hydroxylated (0001) surface of α-Al2O3 at a bridging OH coverage of 15.3 nm⁻², band of the symmetric Si-O stretch of O bonded to C and Si (mixed with the skeletal bend at Si bonded to C and three O; the higher in wavenumber of 2 such; one mode per cell) at the reacting site after the step O-H* + SiPh(OMe)3 → O-SiPh(OMe)2* + MeOH, A_cell = 1.4 nm² by GGA-PBEsol (remark: not checked against measurements; the product may have lower forms; rough, from few k-points) => infrared intensity per cell, sum of the two in-plane polarizations 160 km/mol
diamond cubic Si (No. 227), pair made of a substitutional Te atom and a substitutional Ge atom, charge +1, spin 1/2, about C3v symmetry, nucleus: Si with 4 Si at 2.35 to 2.36 Å, 5.73 Å from the atom with the most spin, mean of 3 alike by HSE (remark: probably depends on the cell's size; sensitive to the k-mesh; the isotropic part lacks core polarization) => isotropic hyperfine constant a(²⁹Si) -18.1 MHz, anisotropic ²⁹Si hyperfine constant b (A∥ = a + 2b) -0.29 MHz
a-Si3N4 surface (4.3 NH2 nm⁻², 4.3 NH nm⁻²), band of the antisymmetric N-C stretch of CH3 bonded to N (mixed with the rock of CH3 bonded to N; the higher in wavenumber of 2 such; 3 modes per cell) at the reacting site after the step N-H* + Hf(NMe2)4 → N-Hf(NMe2)3* + HNMe2, A_cell = 1.2 nm² by GGA-PBEsol (remark: such values missed their lab check in r2SCAN+rVV10; one small patch, and a learned potential made the glass; the product may have lower forms) => harmonic band position averaged over modes with intensities as weights 1163 1/cm
clean (111) surface of Al, reaction Ta(NMe2)5 → Ta(NMe2)4* + NMe2* (dissociative adsorption), lateral cell area of 1.10 nm² by r²SCAN+rVV10 => zero-point vibrational energy (ZPVE) correction to the adsorption energy of the reactant before it reacts 0.00 eV
clean (0001) surface of ruthenium, band of the C-H stretch of CH bonded to two C and Ru (4 modes per cell) at the reacting site after the step C5H5* → C5H4* + H* (earlier: Cp is adsorbed alone), A_cell = 1.0 nm² by r²SCAN+rVV10 (remark: such values missed their lab check in r2SCAN+rVV10; the product may have lower forms) => harmonic frequency ω of the band's lowest-frequency mode 3141 1/cm, upper end of the band's harmonic frequency range 3183 1/cm
H-covered InN(000-1), reaction SiH4(g) + H* → SiH3* + H2(g) (exchange with a surface group; the molecule's H atom bonds to the surface group's H atom, and the rest of the molecule stays on the surface) at a surface N atom, H on three top atoms in four, 1.30 nm² cell by transition-state theory on RPBE//r²SCAN+rVV10 (remark: not checked against measurements) => log10 of the reaction rate per free site in s⁻¹ from the gas at 1 Torr and 400 °C -3.5, log10 of the reaction rate per free site in s⁻¹ from the gas at 1 Torr and 550 °C -2.3, log10 of the reaction rate per free site in s⁻¹ from the gas at 1 Torr and 700 °C -1.4
amorphous In-Ga-Zn oxide (In:Ga:Zn = 4:1:1), In atom (with a share of the trapped electrons; neighbours O at 2.16, 2.18, 2.19 and 2.27 Å; nearest metal In at 2.83 Å; 2.3 Å from the defect) at an O vacancy holding one H (charge -1; as H on metal; the missing O was bonded to 3 In and 1 Zn; nearest metals In at 1.9 Å, Zn at 2.2 Å, In at 2.3 Å, In at 2.5 Å and Ga at 3.2 Å) by r²SCAN (remark: a learned potential made the glass; it may ionize in a larger cell; metals trap two of the electrons, and in HSE06 such forms are almost never as stable as charge +1) => additional s electron count in the atom's sphere compared with its defect-free value 0.12
GaInO4Zn (No. 10), pair made of the O self-interstitial and W substituting for In, cation-ordered structure, In site coordinated by 6 O, average distance 2.19 Å, total magnetic moment 0 μB for q = +3 and 1 μB for q = +2, metastable configuration for q = +2 by HISS + one-dimensional multiphonon theory with HSE06 coupling (remark: one charge is never the lowest (negative U); such values missed their lab check badly, and real capture can be far faster) => direct MPE electron capture cross section at 300 K (initial charge +3) 2.6e-14 cm²
NW (No. 221), Sb substituting for W by r²SCAN => Bader charge on Sb 1.28 e, Sb magnetic moment 0 μ_B, Ω_rel 5.1 Å3, d_min(Sb-N) 2.19 angstrom
bare GaN(10-10), band of the symmetric C-H stretch of CH3 bonded to N (2 modes per cell) at the reacting site after the step SiMe3(NMe2) → SiMe3* + NMe2*, 1.0 nm² cell by GGA-PBEsol (remark: not checked against measurements; the product may have lower forms) => IR intensity per cell from the dynamic dipole normal to the surface 20 km/mol
antiferrodistortive O3SrTi, Pt substituting for Ti, charge -1, spin 1/2, about C1 symmetry, nucleus: Ti with 6 O at 1.79 to 2.03 Å, 3.93 Å from the atom with the most spin by r²SCAN on HSE06 geometries (remark: some of the distortion may be the host's own) => spin density integrated over the atom's Voronoi cell 0.057 electrons
monoclinic HfO2 (P21/c), Ba on Hf's site next to interstitial H, in its lowest form at each charge by HSE (remark: not checked against measurements) => lowest principal elastic dipole moment at charge -3 and E_F = E_v (positive sign: defect expands the lattice) 22.4 eV, elastic dipole P_mid (intermediate eigenvalue, positive for outward expansion of the crystal), charge -3, E_F = VBM 26.3 eV, P_max(q = -3, E_F = E_VBM), largest eigenvalue of the elastic dipole tensor (positive = expansion) 37.4 eV
clean TiN(100) surface after uptake of 1.4 I atoms/nm², A = 0.71 nm² per surface cell by r²SCAN+rVV10 => average Bader charge, before surface modification, on surface Ti atoms that receive 1 added I 1.84 e, mean net atomic charge (Bader) after modification, surface Ti with 1 added I neighbours 1.90 e, avg. Ti-N back bond length, surface before modification, intact bonds, surface Ti with 1 added I 2.092 angstrom, avg. Ti-N back bond length, modified surface, intact bonds, surface Ti with 1 added I 2.133 angstrom
amorphous In-Ga-Zn oxide (In:Ga:Zn = 2:3:1), Ga atom (neighbours O at 1.77, 1.83, 1.86 and 1.88 Å; nearest metal Ga at 3.03 Å; 2.3 Å from the defect) at interstitial H (charge +1; as a hydroxyl; nearest metals Ga at 2.3 Å, Zn at 2.5 Å, In at 2.6 Å, Ga at 3.0 Å and In at 3.2 Å) by LAK on r²SCAN geometries (remark: such values missed their lab check; a learned potential made the glass) => ⁷¹Ga QCC (C_Q) -12.4 MHz, asymmetry parameter of the nuclear quadrupole interaction 0.30
(01-12) GaF3 with one additional GaF3 unit, reaction Ga* + F* + Ga(NMe2)3(g) → Ga(NMe2)* + GaF(NMe2)2(g) at the added Ga atom (originally bonded to 6 F), A = 2.01 nm² per surface cell by RPBE//r²SCAN+rVV10 (remark: not checked against measurements; a state may be metastable) => energy change on ligand uptake -0.68 eV
HfO4Zr (No. 7), pair made of N substituting for O and Ga substituting for Hf, polar o-phase, (001) planes stacked Hf/Zr/Hf/Zr, q = -1, spin state S = 1/2, O site with a first shell of 2 Hf + 1 Zr at d_avg = 2.11 Å, local symmetry ~C1 by DD-PBE0 on HSE06 geometries (remark: this charge is never the stable one) => net spin magnetization summed over all Ga sites -0.01 electrons, net spin magnetization summed over all Hf sites 0.00 electrons, net spin magnetization summed over all N sites 0.87 electrons, net spin magnetization summed over all O sites 0.15 electrons, net spin magnetization summed over all Zr sites -0.01 electrons